When the reaction Hf* + 4 F* + 4 iPrOH(g) → Hf vacancy + Hf(OiPr)4(g) + 4 HF(g) at a top Hf atom (originally bonded to 6 F) on HfF4(100) (1.52 nm² cell) is calculated with r²SCAN+rVV10 (remark: this method missed its lab check on which materials etch), the overall reaction energy per atom removed is 5.42 eV.
We ran PBEsol on rescaled r²SCAN geometries on one additional H atom incorporated in an amorphous TaC matrix (in one cell, at the most stable site, with nearby atoms Ta 1.93, Ta 2.00, Ta 2.05 Å away, without zero-point energy) (remark: not checked against measurements; a learned potential made the glass) and found that its solution energy at the most stable site (per atom, from H2 gas) is -0.47 eV.
We ran rev-vdW-DF2//r²SCAN+rVV10 on the etch step (*Si)(*SiH)2Si(NH2) + HCl(g) → (*Si)(*SiH)SiCl(NH2) + *SiH2 (HCl breaking the Si-Si chain bond) on H-terminated Si(110) (one H per surface Si atom) (1.25 nm² cell) (remark: not checked against measurements) and found that its adsorption energy before reaction (negative if bound) is -0.42 eV, its reaction energy (from the separated reactants to the product) is 0.77 eV and its reaction energy (from the separated reactants to the product, at the best site found) is 0.50 eV.
We ran r²SCAN+rVV10 on rescaled rev-vdW-DF2 geometries on interstitial S in the subsurface of Co/Si-terminated CoSi2(110) (1.2 S atoms/nm², most stable site up to 2.15 Å deep) (remark: the same calculation in rev-vdW-DF2 missed its lab check on pure metals; metastable, as a structure with a displaced host atom lies over 1 eV lower) and found that its absorption energy (S taken from gaseous H2S minus H2, negative if exothermic) is 3.43 eV and its energy relative to S on the surface is 4.77 eV.
When the reaction Sn(N2H4)* + 4 F* → Sn vacancy + SnF4(N2H4)(g) at a top Sn atom (originally bonded to 5 O and 1 F) on rutile-structured SnO2(110) after surface fluorination to 9.3 F/nm² (1.29 nm² cell) is calculated with HSE06-D3(BJ)//r²SCAN+rVV10 (remark: not checked against measurements; a state may be metastable; sensitive to the slab's thickness), the desorption energy of the etch product is 5.53 eV.
When the reaction Cu(hfac)2* + H* → Cu(hfac)* + Hhfac* on Cu(111) (Hhfac: hexafluoroacetylacetone (enol), hfac: hexafluoroacetylacetonate) is calculated with r²SCAN+rVV10//rev-vdW-DF2 (remark: the same calculation in rev-vdW-DF2 missed its lab check; a lower path, on which other bonds change too, may exist; a lower minimum lies just before the saddle; only an estimate, as no saddle converged), the activation barrier from the separately adsorbed reactants is 1.09 eV.
When a Br atom (in Br3Zr; bonded to Zr, and to Zr of the surface; accepting an H bond from O) of the adsorbed product of the step O-H* + ZrBr4 → O-ZrBr3* + HBr on hydroxylated monoclinic ZrO2(-111) surface (4.5 bridging OH/nm²) (coverage 0.75 per nm²) is calculated with r²SCAN+rVV10 (remark: the product may have lower forms), the bond length Br-Zr is 2.64 Å, the bond length Br-Zr (to the surface) is 3.11 Å, the hydrogen-bond length from H to its acceptor (accepted from O) is 2.34 Å and the height above the adsorbate-free surface's top heavy atom is 1.7 Å.
When a polar tetragonal (P4mm) PbZr0.5Ti0.5O3(001) slab between the (001) faces of two short-circuited vanadium electrodes (17 cation planes thick, ending in (Zr,Ti)O2, ordered alloy, bcc V strained to fit the film, abrupt single-domain model, at the interface that the polarization points away from) is calculated with r²SCAN+rVV10 (remark: not checked against measurements; the electrode is strained by up to 5.3%), the distance from the film's outermost cations to the electrode's first plane is 2.35 Å, the buckling of the electrode's first plane is 0.01 Å, the Bader charge of the nearer half of the electrode is 4.19 e/nm², the mean Bader charge of the film's outermost O is -1.29 e and the greatest height of the film's O beyond its outermost cations is 0.43 Å.
We ran r²SCAN+rVV10 on the band of the O-H stretch of weakly hydrogen-bonded OH bonded to Si (the higher in wavenumber of 2 such; 2 modes per cell) at the reacting site before the step O-HfCl3* + glycol → O-HfCl2(OCH2CH2OH)* + HCl (earlier: HfCl4 binds at O-H and loses Cl as HCl) on hydroxylated (101) face of α-cristobalite SiO2 with 4.9 OH nm⁻² present as single silanols (1.6 nm² cell) and found that its mean length of the stretching bonds is 0.963 Å, its Cartesian force constant between the bond's two atoms (along the bond) is 49.1 eV/Å² and its hydrogen-bond length from H to Cl or O is 2.54 Å.
When a metal–ferroelectric–metal stack (P4mm KNbO3 (001) film, NiAl (001) electrodes with Ni termination, short-circuited) (16 cation planes thick, ending in NbO2 below and KO above, CsCl-type NiAl strained to fit the film, abrupt single-domain model, polarized toward the top interface) is calculated with PBEsol on r²SCAN+rVV10 geometries (remark: not checked against measurements; sensitive to the k-mesh; carriers spilled into the film in r2SCAN+rVV10, so barriers and fields reflect a pinned band edge, not the interface), the out-of-plane electric field in the film (negative if it opposes the polarization) is -0.4 MV/cm.
When initially bare Au(111), after adsorbing 4.6 Cl per nm² (0.87 nm² cell) is calculated with r²SCAN+rVV10, the mean Bader charge (added Cl bonded to 3 Au, in an fcc hollow) is -0.41 e and the mean Cl-Au bond length (added Cl bonded to 3 Au, in an fcc hollow) is 2.647 Å.
When S_O in ordered Hf0.5Zr0.5O2 (space group #7) (on the O site with 2 Hf + 1 Zr neighbours at a mean 2.11 Å, net spin 0 μB at charge +2 and 1 μB at charge +1, in a metastable form at charge +1) is calculated with r²SCAN (remark: one charge is never the lowest (negative U); the carrier changes its orbital on the way; one vibration describes it poorly; the host also self-traps holes; such barriers missed their lab check, and real ones can be far lower), the classical capture barrier from the configuration-coordinate curves (hole capture at charge +1) is 0.14 eV and the Marcus capture barrier (hole capture at charge +1) is 0.09 eV.
When the aqueous cleavage of the Ta-O bond of TaO(OH)2-OTaO(OH)2 (a cluster model of Ta2O5) by acid hydrolysis with H3O⁺ (3 further explicit waters, etchant at 1 mol/L, hydrolysis) is calculated with r²SCAN-D4/SMD//B3LYP-D4 (remark: this method missed its lab check; includes the metal's uptake of water; the metal may hold too few waters; forms with a further bridge, which can be much lower, were left out), the Gibbs energy of the reactant complex relative to the separated reactants (25 °C) is -96.8 kJ/mol, the Gibbs energy of the transition state relative to the separated reactants (Ta-O breaks, 25 °C) is -27.6 kJ/mol and the Gibbs energy of the product complex relative to the separated reactants (25 °C) is -40.8 kJ/mol.
When a Ga atom (with a share of the trapped electrons; neighbours O at 1.88, 1.91 and 2.00 Å; nearest metal Zn at 2.38 Å; 1.34 Å from the defect) at an O vacancy with one H 4.0 Å away (charge -1; as H on metal; the missing O was bonded to 2 Ga and 2 Zn; the metals nearest to the vacant site are Ga at 1.3 Å, Zn at 1.8 Å, Zn at 2.1 Å, Zn at 3.2 Å and Zn at 3.4 Å) in a-GaZnO (Ga:Zn = 1:1) is calculated with r²SCAN ΔSCF (remark: not checked against measurements; a learned potential made the glass; metals trap two of the electrons; without the cell's charged background, about 0.2 eV higher per unit of positive charge), the core-level Ga 2p binding-energy shift (relative to its element's mean in the defect-free film) is -0.95 eV.
We ran HSE06-D3(BJ)//r²SCAN+rVV10 on the etch step *HfF4 + *O + HF(g) + HF(g) → *HfF4-F + *O-H + HF(g) (HF splitting its H-F bond over HfF4 and O, with a second HF as the proton's relay) on fluorinated monoclinic HfO2(-111) surface at a F coverage of 18.3 nm⁻² (at a site where one Hf atom starts bonded to O at 1.96, O at 1.98, O at 2.22, F at 2.01, F at 2.05, F at 2.14, F at 2.34 Å, 1.31 nm² cell) (remark: not checked against measurements; an adsorbed atom ends beneath the surface; other bonds change too; the surface is metastable, as it has a lower form) and found that its reaction energy (from the separated reactants to the separated products, at the best site found) is -0.08 eV.
We ran HSE06 (relaxed in HSE06) on O interstitial defect in amorphous Ga2O3 (at a site where it rests at charge 0 as a peroxide ion, with O bonded to Ga at 1.97 Å, Ga at 1.98 Å, and O bonded to Ga at 1.94 Å, Ga at 1.95 Å, Fermi level at the conduction band minimum, against ½O2) (remark: a learned potential made the glass; not checked against measurements, and a related check on crystals missed; one site in one model; includes a lasting rearrangement of the glass) and found that its formation energy (charge -2) is -2.40 eV.
When a complex of the H interstitial and substitutional vanadium on the Si site in 4H-CSi (in its lowest form at each charge) is calculated with HSE (remark: not checked against measurements), the relaxation volume (charge +2, Fermi level at the valence band top) is 6.5 Å³, the relaxation volume (charge +2, Fermi level at the conduction band bottom) is 7.3 Å³, the slope of the formation energy with tensile biaxial strain in the (001) plane (charge +2, Fermi level at the valence band top) is -253 meV/% and the slope of the formation energy with tensile strain under uniaxial stress along [100] (charge +2, Fermi level at the valence band top) is -100 meV/%.
We ran r²SCAN on an extra Nb atom in amorphous Si3N4 (charge +2, mean over cells' lowest sites) (remark: a learned potential made the glass; the guest binds to a flaw of the glass in some cells) and found that its Bader charge of Nb is 1.88 e and its net spin moment is 1 μB.
We ran r²SCAN on HSE06 geometries on Au_Ga in zinc blende GaP (space group #216) (charge -1, spin 1/2, about Cs symmetry, nucleus: Ga with 4 P at 2.35 to 2.38 Å, 5.87 Å from the atom with the most spin, mean of 2 alike) (remark: the isotropic part lacks core polarization; in a test radical the isotropic part was over 25% off the all-electron value) and found that its isotropic ⁶⁹Ga hyperfine coupling a is 35.6 MHz and its axial ⁶⁹Ga hyperfine coupling b (A∥ = a + 2b) is 5.50 MHz.
When the reaction MeOH → OMe* + H* (dissociative adsorption) on InAs(110) clean surface (1.57 nm² cell) is calculated with transition-state theory on ωB97M-V//r²SCAN+rVV10 (remark: r2SCAN+rVV10 missed its lab check on barriers), the log10 of the rate constant of crossing the barrier in s⁻¹ (from the adsorbed state, 400 °C) is 0.6.
We ran r²SCAN+rVV10 on a supported Re_6 cluster on bare GaN(10-10) (lowest heaped or upright form) and found that its shortest Re-Re distance within the cluster is 2.24 Å, its shortest distance to a surface N atom is 1.95 Å, its net Bader charge on the cluster is 1.14 e, its net Hirshfeld spin moment on the cluster is 2.0 μB and its adhesion energy against the free cluster frozen in this shape (positive if bound) is 12.18 eV.
We ran rev-vdW-DF2 on CH3CH(CH3)O adsorbed on Si/Ti-terminated C54-TiSi2(131) (axes a < b < c) and found that its net Bader charge on the adsorbate is -0.52 e, its work function change on adsorption (one adsorbate per 1.11 nm²) is -0.24 eV and its highest harmonic wavenumber of the adsorbate is 3020 cm-1.
We ran r²SCAN+rVV10 on rutile-phase TiO2 containing 2 In in place of Ti and 1 vacant O site per 16 formula units (lowest arrangement found, stress-free, space group P1, the ideal rutile cell's axes a ≤ b) (remark: not checked against measurements; the rutile cell can't hold a distortion that may lower it) and found that its lattice constant a is 4.621 Å, its lattice constant b is 4.635 Å, its lattice constant c is 3.011 Å, its volume per formula unit is 32.23 Å³ and its largest deviation of a cell angle from 90° is 1.8 degrees.
We ran HSE06 on r²SCAN geometries on an In atom (bonded to 5 O; 3.97 Å from the defect) at interstitial H (charge -1; as H on metal; nearest metals Zn at 1.7 Å, Zn at 1.8 Å, Zn at 2.8 Å, Zn at 3.1 Å and In at 3.5 Å) in a-InZnO (In:Zn = 1:1) (remark: such values missed their lab check, which had only other elements; a learned potential made the glass; usually not the lowest form at this charge) and found that its quadrupole coupling C_Q of ¹¹⁵In is 304 MHz.
When Zn_In–N_O in bixbyite In2O3 (space group #206) (charge +1, spin 1/2, on the In site with 6 O at a mean 2.19 Å, about C1 symmetry, nucleus: In with 5 O at 2.12 to 2.24 Å and 1 N at 2.29 Å, 2.29 Å from the atom with the most spin) is calculated with PBEsol on HSE06 geometries (remark: the isotropic part lacks core polarization), the isotropic ¹¹⁵In hyperfine coupling a is -96.3 MHz and the axial ¹¹⁵In hyperfine coupling b (A∥ = a + 2b) is 3.43 MHz.
We ran PBE0-D3(BJ)//ωB97X-D3(BJ) on the gas-phase oxidative addition WCp2 + GeH4 → WH(GeH3)Cp2 (remark: the same calculation in ωB97M-V missed its lab check on activation energies; strong spin-orbit coupling is left out) and found that its activation enthalpy at 298 K (from separated reactants, triplet path) is 35.8 kJ/mol.
When diffusion of the interstitial Cu along the Σ13 (31-40) twin boundary in WC-type TaN is calculated with RPBE (remark: not checked against measurements), the migration barrier (along [0001]) is 2.15 eV and the migration barrier (along [5-720]) is 7.36 eV.
When the etch step (*Ge)2(*GeH)Ge• + SF4(g) → (*Ge)2(*GeH)GeF + SF3(g) (the dangling bond taking F from SF4) on hydrogen-passivated Ge(100)-2×1 surface with one hydrogen atom on each dimer atom (1.28 nm² cell) is calculated with HSE06-D3(BJ)//r²SCAN+rVV10 (remark: not checked against measurements; its electronic state is in doubt), the reaction energy (from the separated reactants to the adsorbed products, before desorption) is -0.94 eV.
When an O atom (bonded to 1 In and 2 Ga at 1.84 to 2.11 Å) (the lower in coupling of 2 such) in a-InGaO (In:Ga = 1:2) (defect-free, quenched sample 7) is calculated with HSE06 on r²SCAN geometries (remark: such values missed their lab check; a learned potential made the glass), the quadrupole coupling C_Q of ¹⁷O is 4.18 MHz.
When the aqueous cleavage of the Si-N bond of Si(OSiH3)(NH2)2-NHSiH3 (a cluster model of silicon oxynitride) by OH⁻ with N(CH3)4⁺ (3 further explicit waters, etchant at 1 mol/L, its parts already together, associative path) is calculated with ωB97M-V/SMD//B3LYP-D4 (remark: this method missed its lab check), the electronic energy of the reactant complex relative to the separated reactants is -47.4 kJ/mol, the electronic energy of the first transition state relative to the separated reactants (Si-O forms) is -19.3 kJ/mol, the electronic energy of the first intermediate relative to the separated reactants (adduct) is -76.4 kJ/mol, the electronic energy of the second transition state relative to the separated reactants (H transfer) is -31.9 kJ/mol, the electronic energy of the second intermediate relative to the separated reactants (adduct) is -44.0 kJ/mol and the electronic energy of the third transition state relative to the separated reactants (Si-N breaks) is -33.0 kJ/mol.
We ran optB88-vdW//rev-vdW-DF2 on the dissociation of adsorbed CHF2 into adsorbed CF2 and H on Rh(100) (remark: the same calculation in rev-vdW-DF2 missed its lab check) and found that its activation barrier from the adsorbed reactant is 0.29 eV.
We ran RPBE//r²SCAN+rVV10 on the etch step CF4(g) → CF3 (on 1 Ru) + F (on 1 Ru), where the CF3 is held only through its F, with no bond from its C to the surface (CF4 breaking its C-F bond) on clean RuO2(110) surface (1.18 nm² cell) (remark: not checked against measurements; its electronic state is in doubt; r2SCAN+rVV10's magnetism here may be an artefact) and found that its activation barrier (from the adsorbed state) is 1.61 eV, its transition-state energy (relative to the separated reactants) is 1.91 eV and its overall barrier (largest rise from any state to a later one) is 1.91 eV.